Computed values

- Cu$_{2}$LiSbS$_{4}$ [I$\bar{4}$2m]: r²SCAN electron effective mass 0.21 m_e
- VAlO$_{3}$ [P1]: r2SCAN+U C45 -0.2 GPa, C46 -0.7 GPa, C56 -5.0 GPa
- Ni$_{3}$Mn$_{2}$TiP$_{6}$O$_{24}$ [P1]: r2SCAN+U magnetization M 0.00 Bohr magnetons per atom
- Co$_{3}$Fe$_{2}$ [C2/m]: r²SCAN C11 378 GPa, C12 115 GPa, C13 99.6 GPa, C22 373 GPa, C23 108 GPa, C33 388 GPa
- CoCaBaN$_{2}$ [C2/m]: r2SCAN shifted to the HSE06 gap refractive index n along [010] at λ = 589 nm 2.99, refractive index at 589 nm at 13° to the c axis 3.35, refractive index at 589 nm for light polarized at 53° to a 3.93
- Pd$_{2}$CuBaF$_{8}$ [P$\bar{1}$]: r2SCAN shifted to the HSE06 gap long-wavelength refractive index 1.73, high-frequency dielectric constant ε$_{∞}$ 2.99, n(589 nm) 1.79, optical birefringence (λ → ∞) 0.163, birefringence at a wavelength of 589 nm 0.205, Abbe coefficient 12
- Al$_{4}$Au$_{3}$Ba$_{2}$Ge [P$\bar{4}$m2]: r²SCAN electric field gradient V$_{zz}$ at Ba -4.20 ×10²¹ V/m², EFG asymmetry parameter η at the Ba site 0.92, modulus of the barium nuclear quadrupole coupling e²Qq/h 24.0 MHz, highest pure quadrupole resonance frequency of barium 13.6 MHz, electric field gradient V$_{zz}$ at Ge -12.1 ×10²¹ V/m², EFG asymmetry parameter η at the Ge site 0.00
- C$_{6}$H$_{7}$ClN$_{2}$O$_{2}$ [P$\bar{1}$]: r2SCAN+rVV10 electron effective mass 3.90 m_e
- HgYNa$_{2}$F$_{8}$ [P$\bar{1}$]: r²SCAN avg. Bader vol. (Na) 8.0 Å³, avg. Bader vol. (Y) 12.0 Å³, avg. Bader vol. (Hg) 15.7 Å³, avg. Bader vol. (F) 14.4 Å³
- PuRhSc$_{2}$O$_{8}$ [Cmmm]: r2SCAN+U formation energy from the elements -2.69 eV per atom
- MoPrO$_{4}$Cl [P2$_{1}$/c]: r²SCAN (remark: 4f levels left out) hull distance 0.0 meV per atom, crystal density 5.05 g/cc
- Pt$_{4}$Sb [Imma]: r²SCAN ε$_{2}$^inter(0.5 eV) 65, ε$_{2}$^inter(0.75 eV) 55, ε$_{2}$^inter(1 eV) 44, ε$_{2}$^inter(1.25 eV) 35, ε$_{2}$^inter(1.5 eV) 37, ε$_{2}$^inter(2 eV) 31
- Rb2RhSe2 [Immm]: r2SCAN+rVV10 shifted to the HSE06 gap long-wavelength refractive index 2.79, high-frequency dielectric constant ε$_{∞}$ 7.77, optical birefringence (λ → ∞) 1.645, birefringence at a wavelength of 589 nm 2.343, direct absorption onset at α = 1 μm⁻¹ 1.47 eV, computed onset energy in excess of the band gap E$_{g}$ 0.11 eV
- IrFe$_{5}$ [Cmmm]: r²SCAN N(E$_{F}$) including spin-orbit coupling 0.58 per eV per atom, atomization energy per atom with SOC 5.01 eV per atom
- La2Pd2Cu15 [R-3m]: r²SCAN optical dielectric constant (real part, 633 nm) -5.6, optical dielectric constant (imaginary part, 633 nm) 15
- MoCa$_{3}$N$_{4}$ [Pmn2$_{1}$]: r²SCAN bulk modulus B 88 GPa
- Ga$_{2}$VTa$_{8}$ [C2/m]: r²SCAN electric field gradient V$_{zz}$ at V 5.15 ×10²¹ V/m², EFG asymmetry parameter η at the V site 0.32, modulus of the vanadium nuclear quadrupole coupling e²Qq/h 6.48 MHz, highest pure quadrupole resonance frequency of vanadium 1.37 MHz, electric field gradient V$_{zz}$ at Ga 1.00 ×10²¹ V/m², EFG asymmetry parameter η at the Ga site 0.60
- V$_{4}$Y$_{3}$SrO$_{16}$ [P$\bar{4}$m2]: r²SCAN G-modulus 37.8 GPa, Young's modulus 103 GPa, Poisson's ratio ν 0.36, crystal density 4.08 g/cc, bulk modulus of elasticity 119 GPa, A^U 4.9
- WCrN$_{2}$ [Amm2]: r²SCAN ratio of bulk modulus to shear modulus 2.20, longitudinal speed of sound 6.42 km/s, transverse sound velocity 3.42 km/s, mean sound velocity v$_{m}$ 3.82 km/s, Debye temperature θ$_{D}$ 524 K, minimum lattice thermal conductivity 1.6 W m-1 K-1
- IrFeY$_{2}$O$_{7}$ [Imma]: r2SCAN+U C44 74.5 GPa, C55 69.7 GPa, C66 99.0 GPa
- MnCr$_{2}$Si [Immm]: r²SCAN logarithmic derivative of the magnetic moment with respect to volume 6.54, bulk modulus of elasticity 146 GPa
- FeEuCsO$_{3}$ [Cmcm]: r2SCAN+U magnetic ordering (Curie) temperature 95 K, mean-field ordering temperature 363 K, T$_{CW}$ -514 K
- NpSr$_{2}$CsO$_{5}$ [Immm]: r²SCAN magnetization M 0.00 Bohr magnetons per atom
- Al$_{12}$Ga$_{17}$ [I$\bar{4}$3m]: r²SCAN avg. Bader vol. (Ga) 19.3 Å³, avg. Bader vol. (Al) 14.5 Å³